Simulation summary

formula & symmetry & case & method & density of states within about 0.4 eV of the Fermi level [states/eV per atom] \\
\hline
Nb3Mo3AgAl & R3, No. 146 & Re_Mo, 8.33% Re substitution & v2-sregTM & 1.012 \\
shandite-type Pd3Pb2Se2 & - & Sn_Pb (6-fold site), 1/8 substitution & PBEsol & 0.399 \\